We ran PBEsol on SnCdS2 in R-3m, #166 and found that its ρ is 5.620 g/cc, its mean nearest-neighbor separation is 2.764 Å, its lattice parameter a is 3.976 Å, its c is 19.12 Å and its mean bond length between the Cd site and its 6 nearest neighbours is 2.731 Å. We ran PBEsol on Hf4VN3 in P6_3/mmc, #194 and found that its ρ is 12.72 g/cc, its mean nearest-neighbor separation is 2.312 Å, its lattice parameter a is 3.151 Å, its c is 24.51 Å and its mean bond length between the V site and its 12 nearest neighbours is 2.999 Å. We ran PBE on Ag2PbSiS4 in C2/m, #12 and found that its ρ is 5.428 g/cc, its mean nearest-neighbor separation is 2.505 Å, its lattice parameter a is 13.19 Å, its b-axis lattice constant is 3.643 Å, its c is 7.377 Å and its β angle of the conventional unit cell is 91.63 deg. We ran PBEsol on KScHf2O6 in P4/mmm and found that its ρ is 6.853 g/cc, its mean nearest-neighbor separation is 2.160 Å, its lattice parameter a is 4.006 Å, its c is 8.110 Å and its mean bond length between the Sc site and its 12 nearest neighbours is 2.671 Å. We ran PBEsol on CaCu5-type LaCo5 and found that its ρ is 8.631 g/cc, its mean nearest-neighbor separation is 2.503 Å, its lattice parameter a is 4.944 Å, its c is 3.940 Å and its Co-site bond distance averaged over the first neighbor shell is 2.446 Å. Experimentally, LaCo5 (P6/mmm) has a density of 8.05 g/cm³ (CaCu5 type) and a = 5.105, c = 3.996 Å (CaCu5 type). When Ti4AlN5 in C2/m is calculated with PBE, the ρ is 5.101 g/cc, the mean nearest-neighbor separation is 2.067 Å, the lattice parameter a is 9.908 Å, the b-axis lattice constant is 2.967 Å, the c is 7.330 Å and the β angle of the conventional unit cell is 119.4 deg. We ran PBE on Nb8C5 in R-3m, #166 and found that its ρ is 7.666 g/cc, its mean nearest-neighbor separation is 2.187 Å, its lattice parameter a is 6.282 Å, its c is 15.28 Å and its Nb-site bond distance averaged over the first neighbor shell is 2.197 Å. We ran PBEsol on ZrSiO4 in P4/mmm and found that its ρ is 5.350 g/cc, its mean nearest-neighbor separation is 2.063 Å, its lattice parameter a is 3.410 Å, its c is 4.893 Å and its mean bond length between the Si site and its 8 nearest neighbours is 2.044 Å. Experiment gives ZrSiO4 (α, I41/amd) a density of 4.7 g/cm³. When zinc-blende ZnS (biaxially strained by +0.75% in the (110) plane) is calculated with PBEsol, the ρ is 4.167 g/cc, the mean nearest-neighbor separation is 2.325 Å, the shortest S–neighbor distance in the first coordination shell is 2.325 Å, the longest S–neighbour distance in the first coordination sphere is 2.331 Å and the relative change in the (110) interplanar spacing is -0.557 %. In the lab, unstrained ZnS (β (cubic), F-43m) shows a density of 4.1 g/cm³ (theoretical density). We ran PBEsol on MoP in Fm-3m, #225 and found that its ρ is 7.144 g/cc, its mean nearest-neighbor separation is 2.452 Å, its lattice parameter a is 4.905 Å and its min. NN distance for Mo is 2.452 Å. Experimentally, MoP (P-6m2) has a density of 7.34 g/cm³. When InGaNSb in R3m, #160 is calculated with PBEsol, the ρ is 6.202 g/cc, the mean nearest-neighbor separation is 2.182 Å, the lattice parameter a is 3.880 Å, the c is 19.74 Å and the mean bond length between the N site and its 4 nearest neighbours is 2.211 Å. We ran r²SCAN on Mg2GaIn3O8 in R-3m and found that its ρ is 5.737 g/cc, its mean nearest-neighbor separation is 2.042 Å, its lattice parameter a is 6.257 Å, its c is 15.13 Å and its mean bond length between the Mg site and its 4 nearest neighbours is 2.021 Å.